Calculated properties

With r2SCAN, we obtain for L12 AgPt$_{3}$ (space group Pm$\bar{3}$m) a lowest zone-center optical phonon frequency (negative if imaginary) of 120.9 cm^-1, a total EPC strength λ of 0.410 and an electron mean free path at 300 K of 10.68 nm.

Calculations on cubic Li-Y-Pd-Pb compound LiYPdPb (space group F$\bar{4}$3m) with PBE0 yield a computed band-gap energy of 1.01 eV.

Calculations on tetragonal strontium silver copper germanide SrAgCuGe$_{2}$ (space group I$\bar{4}$m2) with revTPSS yield a DOS near E$_{F}$ (about ±0.2 eV) of 0.304 states/eV per atom.

Calculations on VPd2Cu (space group P4/mmm) with r2SCAN yield a DOS near E$_{F}$ (about ±0.2 eV) of 0.830 states/eV per atom and an average electron speed at the Fermi level of 3.641 10⁵ m/s.

With HSE06, we obtain for trigonal scandium sulfide Sc$_{2}$S (space group P$\bar{3}$m1) a computed band-gap energy of 0.00 eV.

Calculations on tetragonal titanium platinum phosphide TiPt$_{5}$P (space group P4/mmm) with r2SCAN yield a formation energy of -0.73 eV/atom.

With vdW-DF2, we obtain for rhombohedral barium palladium selenide Ba$_{2}$PdSe (space group R$\bar{3}$m) a volume per atom of 39.2 Å³ per atom.

With HSE06, we obtain for cubic Zr-Au-In compound ZrAuIn (space group F$\bar{4}$3m) a computed smallest direct gap of 0.888 eV.

Calculations on cubic Al-La compound AlLa (space group Pm$\bar{3}$m) with PBEsol yield a bulk modulus K of 55 GPa.

With r2SCAN, we obtain for triclinic Fe$_{4}$AsP$_{3}$Te$_{4}$ (space group P1) a formation energy of -0.19 eV/atom.

Calculations on trigonal indium gallium aluminum phosphide In$_{2}$Ga$_{3}$AlP$_{6}$ (space group P3m1) with r2SCAN yield an electron band mass of 0.19 mₑ.

With vdW-DF3-opt2, we obtain for NaGaGeSe2S2 (space group C2) a volume per atom of 25.4 Å³ per atom.

Calculations on VCu3 (space group Pm-3m) with AM05+SOC yield a DOS near E$_{F}$ (about ±0.2 eV) of 0.667 states/eV per atom, a largest on-site spin moment of 2.071 Bohr magnetons and a maximum absolute local orbital moment of 0.012 Bohr magnetons.

Calculations on Sn4Ge2SeTe5 (space group P3m1) with r2SCAN yield an isotropic shear modulus μ (Hill approximation) of 19.71 GPa, a Young's modulus (Voigt–Reuss–Hill average) of 48.61 GPa, a stiffness matrix element C11 of 78.11 GPa, a stiffness matrix element C12 of 18.54 GPa and a stiffness matrix element C13 of 19.20 GPa.

With MACE-MPA-0 (machine-learned potential), we obtain for monoclinic HfCaGeO$_{5}$ (space group C2/c) a formation energy of -2.96 eV/atom.

Calculations on rhombohedral ordered Cs$_{1.5}$Li$_{1.5}$Bi (space group R$\bar{3}$m) with r2SCAN yield a volume per atom of 41.9 Å³ per atom.

Calculations on tetragonal ordered HgSe$_{0.4}$Te$_{0.6}$ (space group I$\bar{4}$m2) with Stillinger-Weber (force field) yield a bulk modulus K of 46 GPa.

Calculations on hexagonal Ti-Ag-Sn compound Ti$_{6}$AgSn$_{2}$ (space group P$\bar{6}$2m) with optB86b-vdW yield a volume per atom of 18.2 Å³ per atom.

With LDA, we obtain for monoclinic ordered Sn$_{0.75}$Ge$_{0.25}$Se (space group Pm) a formation energy of -0.33 eV/atom.

In the lab, Ni0.5Rh0.5 (alloy, Fm-3m) shows a resistivity of 40.9 μΩ cm. With PBEsol, we obtain for tetragonal Rh-Ni compound RhNi (space group P4/mmm) a 300 K lattice-scattering resistivity in the basal plane of 6.809 micro-ohm cm, a phonon-limited electrical resistivity ρ$_{c}$ at 300 K of 7.186 micro-ohm cm, a total EPC strength λ of 0.312 and an electron mean free path at 300 K of 6.646 nm.

Calculations on trigonal magnesium zinc telluride MgZn$_{2}$Te$_{3}$ (space group P31m) with GW (G0W0@r²SCAN) yield a computed smallest direct gap of 2.590 eV.

Calculations on orthorhombic barium tin sulfide Ba$_{3}$SnS$_{4}$ (space group Pmm2) with HSE06 yield a computed band-gap energy of 1.41 eV.

With r²SCAN+D3(BJ)-ATM, we obtain for monoclinic zinc tantalum vanadium oxide Zn$_{6}$TaV$_{3}$O$_{16}$ (space group Cm) (remark: doubtful) an electron band mass of 4.10 mₑ.

With PBEsol, we obtain for orthorhombic Ag-Cu-Ni compound Ag$_{8}$CuNi (space group Cmmm) a volume per atom of 15.5 Å³ per atom.

Calculations on tetragonal vanadium sulfide V$_{2}$S (space group P4/nmm) with r²SCAN+D3(BJ) yield a DOS near E$_{F}$ (about ±0.2 eV) of 0.684 states/eV per atom.

With r2SCAN, we obtain for cubic strontium tin sulfide Sr$_{6}$SnS$_{8}$ (space group Fm$\bar{3}$m) a hole effective mass (harmonic mean over directions) of 0.669 mₑ.

Calculations on orthorhombic titanium tantalum boride TiTaB$_{2}$ (space group Amm2) with r2SCAN yield a volume per atom of 10.9 Å³ per atom.

Calculations on SrCu2O3 (space group Pmmn) (-1.5% uniaxial strain along [001], other dimensions held) with HSE06 yield a DOS near E$_{F}$ (about ±0.4 eV) of 0.232 states/eV per atom, an elastic strain energy of 1.067 meV atom⁻¹ and a uniaxial stress (tension positive) of -1.704 GPa.

Calculations on Mg2SeS (space group P4/nmm) (4 + 4 superlattice) with r2SCAN yield a volume per atom of 19.0 Å³ per atom.

Calculations on trigonal SnSiC (space group P$\bar{3}$m1) with PET-OMat-S (machine-learned potential) yield a bulk modulus K of 90 GPa.

With TM, we obtain for tetragonal Au-Cu compound Au$_{5}$Cu$_{3}$ (space group P4/mmm) a DOS near E$_{F}$ (about ±0.2 eV) of 0.305 states/eV per atom.

Calculations on orthorhombic tin zinc selenide SnZn$_{4}$Se$_{5}$ (space group Imm2) with PBEsol yield a hole effective mass (harmonic mean over directions) of 1.129 mₑ.